Compound; System; Theory; Remark; Chemical shift ΔEb of the fluorine 1s binding energy relative to fluorine bonded to nitrogen in NF3 vapour [eV]; Final-state contribution to the F 1s core-level shift relative to F bonded to N in gas-phase NF3 [eV]
hydrogen-passivated Si(111) surface with one H per outermost Si atom; "F atom (in F2N; bonded to N; one of 2 alike) of reacted NF3 (split into F2N (on Si) and F (on Si)), coverage 0.87 per nm²"; r2SCAN ΔSCF on r2SCAN+rVV10 geometries; "not checked against measurements; other products may be lower; less sure, as electrons probably drifted into a level that the hole pulls down"; -4.30; -2.61